Calculations on P at the Te position (P_Te) (next to 2 Mg and 2 Zn) in magnesium cadmium zinc telluride (MgCdZnTe3) [Imm2, orthorhombic] (sublattice concentration 1/15) with r²SCAN yield a lattice constant a of 4.471 Å, a unit cell dimension b of 4.457 Å, a lattice parameter c of 19.10 Å, a ⟨d_NN⟩ (dopant site, 4-fold coordination) of 2.413 Å and a relative change in volume per atom of -2.265 %. Calculations on a (001) slab of cesium calcium fluoride (Cs2CaF4) [I4/mmm, tetragonal] (slab thickness = 22.1 Å) with DFT-LDA (remark: doubtful: it includes the strain energy of another functional's geometry) yield an E_surf of 0.24 J/m². With GGA-PBEsol, we obtain for Ru2PtNi [R3m] a lowest ω_opt(Γ) (< 0 if imaginary) of 77.44 cm⁻¹. Calculations on a neutral Sn monovacancy (V_Sn) (next to 6 S) in HfSn3S6Se2 [Pm, monoclinic] (24-atom host supercell, chemical potentials taken from the elemental phases) with r²SCAN+D3(BJ) yield an E_form of 3.87 eV. Calculations on a neutral O monovacancy (V_O) in Cd2OTe [I-42d, tetragonal] (32-atom host supercell, chemical potentials taken from the elemental phases) with MACE-MPA-0 (machine-learned potential) yield an E_form of 3.05 eV. Calculations on Ba2Ag6As5 [I4/mmm] with OFR2 yield an electronic density of states near the Fermi level (within about 0.4 eV) of 0.233 states/eV per atom. Calculations on a sheet of Sn2Se3 [P-3m1] (1 layer) with r²SCAN+D3(BJ) yield a cleavage energy of 0.34 J/m². With GGA-PBEsol, we obtain for In substituting for Au in Y2Rh3Au [R-3m] (1 in 4) an electronic density of states near the Fermi level (within about 0.4 eV) of 0.770 states/eV per atom.